First-principles data

| Compound | System | Method | Remark | Specific resistance of one spin channel alone (spin up) [fΩ m²] | Specific resistance of one spin channel alone (spin down) [fΩ m²] |
|---|---|---|---|---|---|
| CsCl-type NiAl bicrystal with Mn-for-Al substitution at its Σ5 (210)[001] symmetric tilt boundary | with 1.36 solute atoms per square nanometre | LDA + Landauer transport | the same calculation in r2SCAN missed its lab check on pure metals' clean boundaries; what a magnetic solute adds depends strongly on the functional; may not be converged | 1.63 | 1.67 |
| Mn on the Ti sublattice at the (131) twin in C54 TiSi2 | 1.37 solutes/nm², a < b < c setting | LDA + Landauer transport | the same calculation in r2SCAN missed its lab check on pure metals' clean boundaries; what a magnetic solute adds depends strongly on the functional; the functionals differ on the solute's moment; may not be converged; its magnetic state is unsure | 3.90 | 3.90 |
| Co at the Σ5 (310)[001] symmetric tilt grain boundary in fcc Ir | substituting for Ir, 1.07 solute atoms per nm² | r2SCAN + Landauer transport | this method missed its lab check on pure metals' clean boundaries; the solute hardly binds there; the solute's site lies off the boundary plane; what a magnetic solute adds depends strongly on the functional; the functionals differ on the solute's moment; may not be converged | 1.61 | 1.62 |
| Co in the Cu (fcc) Σ7 (111) twist grain boundary | substitutional at Cu site, 0.86 solute atoms/nm² | LDA + Landauer transport | the same calculation in r2SCAN missed its lab check on pure metals' clean boundaries; the solute hardly binds there; the solute's site lies off the boundary plane; the solute changed the boundary's structure; what a magnetic solute adds depends strongly on the functional; may not be converged | 0.229 | 0.491 |